DFT results

compound	space group	functional	average electron effective mass [m₀]
CuInGa4S8	P-42m, #111	DFT (r2SCAN)	0.23